First-principles data

Q: What does PBE0-D3(BJ) on r2SCAN+rVV10 geometries give for the reaction Si-CH3 + H2 → Si-H + CH4 of one molecule with one Si-CH3 bond in organosilica glass (SiCOH) with Si:CH3 = 3:1 (model composition Si30C10O55H30) (1.83 Å bond selected for a low-energy activated complex, first shell of 3 O and 1 C for the attacked Si, 3 H and 1 Si for the leaving C, Si–C–neighbor angles 107°, 112°, 113°) (remark: barely checked against measurements; the glass is a bond-switching model; other bonds change too; probably about 0.2 eV too low, to judge by coupled cluster on molecules)?
A: The transition-state energy (relative to the free gas and the empty glass) is 2.85 eV and the activation barrier (from the molecule's lowest state beside the bond) is 2.96 eV.